{"compound": "C4H17N8O4PS2", "space_group": "P-1, #2", "method": "r2SCAN+rVV10 shifted to the HSE06 gap", "principal refractive index at 589 nm (axis inclined 22° to c)": 1.67, "refractive index at 589 nm for light polarized at 54° to b": 1.78, "589 nm refractive index along an indicatrix axis inclined at 37° to a": 1.88}
{"compound": "AuFe4Ti5", "space_group": "P4/mmm, #123", "method": "r²SCAN", "Fermi-level density of states [per eV per atom]": 0.67}